Computed values

[r2SCAN+rVV10] ZnSb2H4F16 in P-1: enthalpy of formation = -2.2 eV per atom
[DFT (r2SCAN)] Ta14Al in P42/mnm: enthalpy of formation = 0.0 eV per atom
[r2SCAN+U] CuMn2SnCl8 in P2/m: enthalpy of formation = -1.2 eV per atom
[r2SCAN+rVV10] potassium neptunium sulfide KNpS3 in Pm-3m: enthalpy of formation = -1.5 eV per atom
[DFT (r2SCAN)] Ta2Pt2GaAl intermetallic in Pm: enthalpy of formation = -0.7 eV per atom
[DFT (r2SCAN)] KInCl2F2 in P4/mmm: enthalpy of formation = -2.3 eV per atom
[DFT (r2SCAN)] Fe4Zn in Fmmm: enthalpy of formation = 0.0 eV per atom
[DFT (r2SCAN)] BiCu5S4 in Pmmn: enthalpy of formation = -0.2 eV per atom